Ni4Au2Sn7 intermetallic, film with its surfaces parallel to the (001) planes, slab thickness of about 8 Å, indexed in the ordered cell, Sn atoms nearest the surface replaced with Si; HSE06 hybrid DFT; calculated Eg 0.00 eV